DFT results

formula	space group	functional	splitting of the top two valence bands [eV]
AgLiBr2	P3m1, No. 156	r²SCAN+rVV10	0.00
SnZnAcH	P3m1, No. 156	r²SCAN	0.00
C14H12Br2HgN2O4	C2/c, No. 15	r²SCAN+rVV10	0.00
Sr5TaN5	Pbcm	r²SCAN	0.00
CdCa2AsP	Cmc21, No. 36	r²SCAN+rVV10	0.07
CePbNa2Se4	P2/m, No. 10	r²SCAN+rVV10	0.70
ErLa2Rb3Se6	C2/m, No. 12	r²SCAN+rVV10	0.00
Sr2BiSbO6	C2/m	r²SCAN	1.28
C14H15NO2S	P-1, No. 2	r²SCAN+rVV10	0.33
GaC3NH12	R3m, No. 160	r²SCAN+rVV10	0.00
thortveitite (Sc2Si2O7)	C2/m, No. 12	r²SCAN	0.03
MgK6S4	P63mc, No. 186	r²SCAN+rVV10	0.00
AlCsTe3	P21/c, No. 14	r²SCAN+rVV10	0.15
SrHgSe2O6	R-3, No. 148	r²SCAN	0.49
TlNa2KCl6	R3, No. 146	r²SCAN+rVV10	0.00
ordered Hf0.875Zr0.125O2	P-1, No. 2	r²SCAN	0.07
ScTlS2	R-3m, No. 166	r²SCAN	0.90
ScBe2KF8	C2/m, No. 12	r²SCAN	0.00
Cs2SnP2	Ibam	r²SCAN+rVV10	0.26
ZrAg3Cl7	Cm, No. 8	r²SCAN+rVV10	0.37
2H-LiTaS2	P63/mmc	r²SCAN	0.72
SbBO3	P21/c	r²SCAN+rVV10	0.49
GaNaTeSe	Cc, No. 9	r²SCAN+rVV10	0.37
VCdAgO4	Pnma, No. 62	r²SCAN	0.00